Computed values

compound; space group; theory; RPA energy relative to competing phases [meV/atom]
Hf3TiO8; I-42m; the RPA on the rivals' mixture (on r2SCAN's orbitals); 38